When Cd vacancy in Cd2OSe [I-42d] (in the growth that favours it most) is calculated with r²SCAN with HSE06 band edges (remark: further charges may be stable), the formation energy with the Fermi level at midgap is 1.52 eV.